Simulation summary

Compound; Symmetry; System; Method; Remark; Result
half-Heusler CePtBi; -; -; PBEsol; doubtful; "N(E) within ~0.2 eV of EF 1.732 states/eV per atom; spin polarisation of the electronic states near the Fermi level 88.00 %"
CdZn2Sn; F-43m; -; SCAN; doubtful; N(E) within ~0.2 eV of EF 0.331 states/eV per atom
MoRu3; P-6m2; -; PBEsol; -; "N(E) within ~0.2 eV of EF 0.939 states/eV per atom; average Fermi velocity 4.806 10⁵ m/s"
TiSnSe4; P-3m1; +1.5% biaxial strain in the (0001) plane; PBE+rVV10L; -; N(E) within ~0.2 eV of EF 0.223 states/eV per atom
Ta3Nb2C5; C2/m; -2.4% biaxial strain in the (001) plane; SCAN; -; N(E) within ~0.2 eV of EF 0.307 states/eV per atom
Fe2Co4GePb; P4/mmm; -; PW91; -; "N(E) within ~0.2 eV of EF 0.737 states/eV per atom; spin polarisation of the electronic states near the Fermi level -35.59 %; largest on-site spin moment 2.669 Bohr magnetons"
Fe5PtNi4; P4/mmm; +5.4% shear, axes [100] and [001]; PBEsol; -; "N(E) within ~0.2 eV of EF 0.660 states/eV per atom; spin polarisation of the electronic states near the Fermi level -44.57 %; largest on-site spin moment 2.631 Bohr magnetons; strain energy 14.52 meV atom⁻¹; shear stress 7.481 GPa"
Cs4Ge3S3; Fmm2; -; PBEsol; doubtful; N(E) within ~0.2 eV of EF 0.269 states/eV per atom
Na6ZnGa2; R-3m; -; PBE; -; "N(E) within ~0.2 eV of EF 0.419 states/eV per atom; modulus of rigidity (Hill average) 7.06 GPa; aggregate Young's modulus Y (VRH) 18.57 GPa; Poisson's ratio (Hill) 0.314; longitudinal sound velocity vl (polycrystalline) 3.339 km s⁻¹; transverse wave speed cT in a polycrystalline solid 1.738 km s⁻¹"
Zn3Bi2; Pn-3m; -; LDA; doubtful; N(E) within ~0.2 eV of EF 0.263 states/eV per atom
ordered Nb0.8Ta0.2N; C2/m; -; r2SCAN; -; N(E) within ~0.2 eV of EF 0.369 states/eV per atom
MoAg; Cmmm; biaxial ε∥ = +2%, (100) plane; RPBE; -; "N(E) within ~0.2 eV of EF 0.715 states/eV per atom; average Fermi velocity 5.508 10⁵ m/s"
SbTaAs2Cl2; P3m1; -; LDA; -; N(E) within ~0.2 eV of EF 0.766 states/eV per atom
fluorite-type CoSi2; Fm-3m; at 6 GPa; PBE; -; "N(E) within ~0.2 eV of EF 0.337 states/eV per atom; average Fermi velocity 7.564 10⁵ m/s"
CdI2-type PtSe2; -; -; optB88-vdW; -; "N(E) within ~0.2 eV of EF 0.184 states/eV per atom; modulus of rigidity (Hill average) 30.27 GPa; aggregate Young's modulus Y (VRH) 75.34 GPa; single-crystal elastic constant C11 163.0 GPa; single-crystal elastic constant C12 52.51 GPa; single-crystal elastic constant C13 30.51 GPa"
W2Re; Fmmm; (001) plane strained biaxially by +2%, remaining dimensions unchanged; TPSS; -; "N(E) within ~0.2 eV of EF 0.780 states/eV per atom; average Fermi velocity 6.414 10⁵ m/s"